Simulation summary

rSCAN predicts that Ta2MoB6 (space group R-3m) (remark: doubtful: the cell and its end members may not have kept one structure) has an E_mix (ref. TaB2 and MoB2, both P6/mmm) of 4.423 meV per atom.